Calculated properties

Calculations on the band of the rock of CH3 bonded to Si (the highest in wavenumber of 3 such; 3 modes per cell) at the reacting site before the step O-SiMe3* + WF6 → O-WF5* + SiMe3F (earlier: SiMe3(NMe2) binds at O-H and loses NMe2 as HNMe2) on α-cristobalite SiO2(101) with a single-silanol density of 4.9 nm⁻² (cell covering 1.6 square nanometres) with rev-vdW-DF2 (remark: such values missed their lab check in r2SCAN+rVV10) yield a harmonic wavenumber (intensity-weighted mean) of 839 cm-1.
With GGA-PBEsol, we obtain for the band of the bend of NH bonded to two Si (mixed with the torsion of NH2 bonded to Si; the lower in wavenumber of 2 such; one mode per cell) at the reacting site after the step N-H* + HfCl4 → N-HfCl3* + HCl on β-Si3N4(0001) with surface densities of 6.0 nm⁻² for NH2 and 6.0 nm⁻² for NH (cell covering 1.5 square nanometres) (remark: such values missed their lab check in r2SCAN+rVV10; the product may have lower forms) a harmonic wavenumber of 689 cm-1.
Calculations on the band of the Si-Ge stretch of GeH3 bonded to Si (mixed with the motion of the slab's own bonds; one mode per cell) at the reacting site after the step Ge2H6(g) → GeH3* + GeH3* (at the two atoms of one dimer (bare Si and bare Ge)) on Si(001)-2×1 with adsorbed H on all spectator sites (cell covering 2.4 square nanometres) with r2SCAN+rVV10 (remark: the product may have lower forms; less sure, as it couples to atoms that were held) yield a harmonic wavenumber of 416 cm-1 and a harmonic wavenumber with D in place of H of 419 cm-1.
Calculations on the band of the Hf-Cl stretch of Cl bonded to Hf (mixed with the antisymmetric Hf-O stretch of OH bonded to two Hf; the higher in wavenumber of 2 such; one mode per cell) at the reacting site after the step O-HfCl3* + H2O → O-HfCl2(OH)* + HCl (earlier: HfCl4 binds at O-H and loses Cl as HCl) on amorphous HfO2 slab bearing 6.7 OH per square nanometer of surface (cell covering 1.2 square nanometres) with rev-vdW-DF2 (remark: such values missed their lab check in r2SCAN+rVV10; one small patch, and a learned potential made the glass; the product may have lower forms; less sure, as it couples to atoms that were held) yield a harmonic wavenumber of 349 cm-1.